DFT results

r²SCAN run on Ru2Ca2Ge2C in C2/m, No. 12 finished: states at the Fermi level per eV per atom of its element (Ca 3d) = 0.24, states at the Fermi level per eV per atom of its element (Ru 4d) = 0.51, states at the Fermi level per eV per atom of its element (Ge 4s) = 0.035, states at the Fermi level per eV per atom of its element (Ge 4p) = 0.23, states at the Fermi level per eV per atom of its element (C 2p) = 0.17
r²SCAN run on MgCu2Au6 in C2/m finished: quadrupole coupling size (Cu) = 4.22 MHz, highest NQR line (Cu) = 2.12 MHz
r²SCAN run on In2Mg3Ca in C2/m, No. 12 finished: resistivity times mean free path along worst axis = 26.2 ×10⁻¹⁶ Ω m²
r2SCAN shifted to the HSE06 gap run on stannite CFTS finished: refractive index at long wavelengths = 2.99, electronic permittivity = 8.95, refractive index at 589 nm = 3.52, birefringence at long wavelengths = 0.041, birefringence at 589 nm = 0.483, onset of direct absorption at 1 per μm = 1.57 eV